Interstitial O in MgO (Fm-3m) (charge -1, spin 1/2, about D3d symmetry, nucleus: Mg with 6 O at 2.11 to 2.17 Å, 2.63 Å from the atom with the most spin, mean of 2 alike) was studied in r²SCAN on HSE06 geometries (remark: this charge is never the stable one; the isotropic part lacks core polarization), where its ²⁵Mg isotropic hyperfine coupling constant equals 0.72 MHz and its ²⁵Mg axial hyperfine parameter b (A∥ = a + 2b) equals -0.22 MHz.